Calculated properties

Compound; Space group; Method; Remark; Formation energy [eV/atom]
TiSn2NbS8; P3m1; r2SCAN+D3(BJ); -; -0.98
Zr2NbB4; Immm, orthorhombic; r2SCAN; doubtful: it includes the strain energy of another functional's geometry; -0.82
AlSe2; P1, triclinic; r2SCAN+D3(BJ); -; -0.73
Ru2IrO6; P-3m1; r2SCAN+rVV10; doubtful: it includes the strain energy of another functional's geometry; -0.94
IrCuO4; Cmmm, orthorhombic; LDA; doubtful; -0.94
CrAu8; I4/mmm, tetragonal; r2SCAN; doubtful: it includes the strain energy of another functional's geometry; -0.03
C24H14N2O2Te2; P21/c, monoclinic; rVV10; -; -0.05
Sc2Rh4GaAl; P4/mmm; MACE-MPA-0 (machine-learned potential); -; -1.03
ordered SbSe1.5S0.5; Cm, monoclinic; r2SCAN+D3(BJ); -; -0.27
VSTe; I212121, orthorhombic; SCAN+rVV10; -; -0.42
ScAgNiGa; P63mc; PET-OMat-S (machine-learned potential); -; -0.40
Ta2SnO6; C2/m, monoclinic; PBEsol; -; -2.52
Lu3TiSn2N2; P3m1, trigonal; HSE06; -; -1.14
CoAg3Au3In5; P3m1, trigonal; WC; doubtful: it includes the strain energy of another functional's geometry; 0.11
Ta2Cr2AlC3; P63/mmc, hexagonal; r2SCAN; doubtful: it includes the strain energy of another functional's geometry; -0.42
Cd2Hg2S3Te; Pmmm, orthorhombic; r2SCAN; -; -0.31